{"formula": "LaAu₂In₂", "sg": "#139", "xc": "r²SCAN", "mean density of states in a window of roughly ±0.2 eV centred on EF [states/eV per atom]": 0.499}
{"formula": "V₂CoOs", "sg": "#123", "xc": "OFR2", "total magnetic moment per atom [Bohr magnetons per atom]": 0.64}
{"formula": "Ca₃TaN₃", "sg": "#63", "case": "(001) face, 5.1 Å film", "xc": "HSE06", "mean NN distance [Å]": 2.148, "slab thickness d between the centres of the outermost atoms [Å]": 2.574, "shortest interatomic contact [Å]": 1.932}
{"formula": "Sc₃BiN", "sg": "#166", "xc": "r2SCAN+SOC", "mean density of states in a window of roughly ±0.4 eV centred on EF [states/eV per atom]": 0.891}